{"formula": "rhombohedral Al₄CuRu", "sg": "No. 166", "case": "neutral Cu antisite on the Ru site (Cu(Ru)), 24-atom cell, from the pure elements", "xc": "BLYP", "remark": "doubtful: it includes the strain energy of another functional's geometry", "formation energy [eV]": 0.62}
{"formula": "monoclinic Al₃Ga₂N₆Sc", "sg": "No. 8", "case": "neutral N vacancy (V(N)) (site 2 of 6), 36-atom cell, from the pure elements", "xc": "r2SCAN+rVV10", "remark": "doubtful", "formation energy [eV]": 5.03}
{"formula": "monoclinic CdMg₂O₄Zn", "sg": "No. 6", "case": "neutral Cd interstitial (Cdᵢ), 32-atom cell, from the pure elements", "xc": "r2SCAN meta-GGA", "formation energy [eV]": 3.25}
{"formula": "zinc-blende CdTe", "case": "neutral Te vacancy (V(Te)), 32-atom cell, Cd-rich", "xc": "PET-OMat-S (machine-learned potential)", "formation energy [eV]": 1.75}
{"formula": "InGaAlN3", "sg": "P3m1", "case": "neutral In-on-Ga antisite, under -1.5% of biaxial strain in the (0001) plane (on the ordered crystal's own axes), 24-atom cell, from the pure elements", "xc": "PET-OMat-S+D3(BJ) (machine-learned potential)", "formation energy [eV]": 1.46}
{"formula": "rhombohedral Li₈O₆Pb", "sg": "No. 148", "case": "neutral Li vacancy (V(Li)) (3-fold site), 30-atom cell, from the pure elements", "xc": "PET-OMat-S (machine-learned potential)", "formation energy [eV]": 3.74}
{"formula": "thortveitite-type O₇Si₂Y₂", "case": "neutral Si vacancy (V(Si)), 33-atom cell, from the pure elements", "xc": "revPBE", "remark": "doubtful: it includes the strain energy of another functional's geometry", "formation energy [eV]": 14.34}
{"formula": "NbMoN2", "sg": "P-6m2", "case": "neutral N vacancy, 48-atom cell, from the pure elements", "xc": "SevenNet-0 (machine-learned potential)", "formation energy [eV]": -0.47}
{"formula": "monoclinic BiSbTe₃", "sg": "No. 12", "case": "neutral Bi vacancy (V(Bi)), 30-atom cell, from the pure elements", "xc": "PBEsol+D3(BJ)", "remark": "doubtful: it includes the strain energy of another functional's geometry", "formation energy [eV]": 2.63}
{"formula": "cubic AsGa₂P", "sg": "No. 216", "case": "neutral P antisite on the Ga site (P(Ga)) (next to 4 P), 32-atom cell, from the pure elements", "xc": "revPBE", "remark": "doubtful: it includes the strain energy of another functional's geometry", "formation energy [eV]": 2.68}
{"formula": "triclinic Ge₁₁Si", "sg": "No. 1", "case": "neutral Si antisite on the Ge site (Si(Ge)) (site 11 of 11), 24-atom cell, Si-rich", "xc": "LAK", "remark": "doubtful: it includes the strain energy of another functional's geometry", "formation energy [eV]": 0.08}
{"formula": "trigonal MoNbSSe₃", "sg": "No. 156", "case": "neutral Se antisite on the S site (Se(S)), 24-atom cell, from the pure elements", "xc": "PET-MAD-S 1.6 (machine-learned potential)", "remark": "doubtful: it includes the strain energy of another functional's geometry", "formation energy [eV]": 0.51}
{"formula": "TaNbW2C4", "sg": "P3m1", "case": "neutral C vacancy (next to 3 Nb and 3 W), 32-atom cell, from the pure elements", "xc": "AM05", "remark": "doubtful: it includes the strain energy of another functional's geometry", "formation energy [eV]": 0.51}
{"formula": "trigonal Ga₃InSe₂Te₂", "sg": "No. 156", "case": "neutral In antisite on the Ga site (In(Ga)) (next to 1 Ga and 3 Te), 32-atom cell, from the pure elements", "xc": "PBE+D3(BJ)", "formation energy [eV]": 0.32}
{"formula": "Pb3STe2", "sg": "I4/mmm", "case": "neutral O interstitial, 30-atom cell, from the pure elements", "xc": "SevenNet-l3i5 (machine-learned potential)", "formation energy [eV]": -0.38}
{"formula": "monoclinic Ag₂GeS₃", "sg": "No. 8", "case": "neutral Ge vacancy (V(Ge)), 36-atom cell, from the pure elements", "xc": "SevenNet-l3i5 (machine-learned potential)", "formation energy [eV]": 1.81}
{"formula": "trigonal LiNbO₃", "case": "neutral Li interstitial (Liᵢ), 40-atom cell, from the pure elements", "xc": "MACE-MPA-0 (machine-learned potential)", "formation energy [eV]": -2.08}
{"formula": "antifluorite Mg2Ge", "sg": "Fm-3m", "case": "neutral Ge vacancy, 24-atom cell, Mg-rich", "xc": "DFT (PBEsol)", "remark": "doubtful", "formation energy [eV]": 1.50}
{"formula": "Ta2Si", "sg": "I4/mcm", "case": "neutral Ta vacancy, 24-atom cell, Ta-rich", "xc": "PET-MAD-S 1.6 (machine-learned potential)", "formation energy [eV]": 3.04}
{"formula": "rhombohedral AlN₂Sc", "sg": "No. 160", "case": "neutral F at an interstitial site (Fᵢ), 28-atom cell, from the pure elements", "xc": "SevenNet-0 (machine-learned potential)", "formation energy [eV]": -1.93}
{"formula": "trigonal CdSSeZn", "sg": "No. 156", "case": "neutral Se vacancy (V(Se)), 36-atom cell, from the pure elements", "xc": "DFT (PBEsol)", "formation energy [eV]": 3.34}
{"formula": "face-centered cubic Al", "case": "neutral O at an interstitial site (Oᵢ), 27-atom cell, from the pure elements", "xc": "DFT-LDA", "remark": "doubtful: it includes the strain energy of another functional's geometry", "formation energy [eV]": -4.16}
{"formula": "monoclinic MgS₆Zn₅", "sg": "No. 8", "case": "neutral S vacancy (V(S)) (site 1 of 6), 36-atom cell, from the pure elements", "xc": "DFT (PBE)", "formation energy [eV]": 3.69}
{"formula": "chalcopyrite AgGaS2", "sg": "I-42d", "case": "neutral Ga vacancy, 32-atom cell, from the pure elements", "xc": "PBEsol+D3(BJ)", "remark": "doubtful: it includes the strain energy of another functional's geometry", "formation energy [eV]": 4.65}
{"formula": "alpha-Si3N4", "sg": "P31c", "case": "neutral H interstitial, 28-atom cell, Si-rich", "xc": "r2SCAN meta-GGA", "remark": "doubtful: it includes the strain energy of another functional's geometry", "formation energy [eV]": 4.42}
{"formula": "fluorite-type CoSi2", "sg": "Fm-3m", "case": "neutral H interstitial, 24-atom cell, Co-rich", "xc": "MACE-MPA-0 (machine-learned potential)", "formation energy [eV]": 1.02}
{"formula": "θ-Al2O3", "sg": "C2/m", "case": "neutral Al vacancy (6-fold site), 30-atom cell, O-rich", "xc": "MACE-MPA-0 (machine-learned potential)", "formation energy [eV]": 4.66}
{"formula": "rhombohedral Ge₃N₈Si₃", "sg": "No. 146", "case": "neutral N vacancy (V(N)) (next to 2 Ge and 1 Si), 28-atom cell, from the pure elements", "xc": "PET-OMat-S (machine-learned potential)", "formation energy [eV]": 2.83}
{"formula": "monoclinic Al₅GaN₆", "sg": "No. 8", "case": "neutral Ga interstitial (Gaᵢ), 36-atom cell, from the pure elements", "xc": "SevenNet-0 (machine-learned potential)", "formation energy [eV]": 7.39}
{"formula": "Ba-I", "case": "neutral vacancy (V(Ba)), 32-atom cell, from the pure elements", "xc": "optB88-vdW", "remark": "doubtful: it includes the strain energy of another functional's geometry", "formation energy [eV]": 1.08}
{"formula": "Ge4SSe3", "case": "neutral Ge vacancy (next to 2 S and 3 Se) in a sheet, 32-atom cell, from the pure elements", "xc": "DFT (PBEsol)", "remark": "doubtful", "formation energy [eV]": 1.08}
{"formula": "rhombohedral GaP", "sg": "No. 166", "case": "neutral F at an interstitial site (Fᵢ), 28-atom cell, P-rich", "xc": "PET-MAD-S 1.6 (machine-learned potential)", "remark": "doubtful", "formation energy [eV]": -2.57}